Computed values

| crystal | space group | case | method | remark | result |
|---|---|---|---|---|---|
| AgSbS<sub>16</sub>F<sub>6</sub> | C2/c | - | r²SCAN+D3(BJ) | - | minimum distance from Sb to its nearest neighbors 1.891 Å; first-shell Sb bond distance (max.) 1.906 Å |
| Hf<sub>2</sub>TiPd<sub>2</sub>Ni<sub>2</sub>Sb<sub>4</sub> | Pm | - | r²SCAN | - | minimum distance from Sb to its nearest neighbors 2.527 Å; first-shell Sb bond distance (max.) 3.081 Å |
| Y<sub>6</sub>AsBi<sub>3</sub>Sb<sub>2</sub> | C2 | - | r²SCAN | - | minimum distance from Sb to its nearest neighbors 3.087 Å; first-shell Sb bond distance (max.) 3.158 Å |
| antimony telluride (Sb<sub>2</sub>Te<sub>3</sub>) | R-3c | uniaxial strain ∥ [1-100]: +2%, transverse dimensions constant | r²SCAN | doubtful: the cells may differ in a second way, such as a distortion that only some of them made, so their differences needn't come from the stated change | minimum distance from Sb to its nearest neighbors 2.932 Å |
| In<sub>3</sub>PAsSb | Pm | - | r²SCAN | - | minimum distance from Sb to its nearest neighbors 2.774 Å; first-shell Sb bond distance (max.) 2.812 Å |
| AlInB<sub>8</sub>P<sub>6</sub>Sb<sub>4</sub> | Pm | - | HSE | - | minimum distance from Sb to its nearest neighbors 2.197 Å; first-shell Sb bond distance (max.) 2.254 Å |
| Ga<sub>4</sub>Al<sub>3</sub>InAs<sub>6</sub>Sb<sub>2</sub> | Cm | - | HSE | - | minimum distance from Sb to its nearest neighbors 2.588 Å; first-shell Sb bond distance (max.) 2.709 Å |
| SbSe<sub>2</sub> | C2/m | - | HSE06+D3 | - | minimum distance from Sb to its nearest neighbors 2.568 Å; first-shell Sb bond distance (max.) 2.884 Å |
| Zn3Sb2 | C2/m | - | r²SCAN | - | minimum distance from Sb to its nearest neighbors 2.580 Å; first-shell Sb bond distance (max.) 3.433 Å |
| CuSb | P2<sub>1</sub>/m | - | r²SCAN | - | minimum distance from Sb to its nearest neighbors 2.731 Å; first-shell Sb bond distance (max.) 2.904 Å |
| C2H4Sb4 | Cc | at 4.5 GPa | r²SCAN+D3(BJ) | doubtful: two programs disagree under rVV10 | minimum distance from Sb to its nearest neighbors 1.862 Å |